Na26Li2Mg24RhBi25 in #75 by r2SCAN+rVV10 → modulus of elasticity in shear 16 GPa, E 40 GPa
B4C in #8, (10-1) facet by r2SCAN (remark: may be polar) → surface energy γ 3.49 J/m^2
RaBa16Bi7In7UO48 in P1 by r2SCANh → mean atomic volume 15.5 Å^3/atom
SrAg2Si2 in #139 by r2SCAN+rVV10 → theoretical density 5.99 g cm⁻³, signed distance to the hull of all other phases (positive above) 6 meV/atom, E_coh per atom 3.90 eV/atom, density of states at the Fermi level 0.27 per eV per atom [observed: density 5.94 g/cm³ (ThCr2Si2 type, X-ray density, X-ray diffraction)]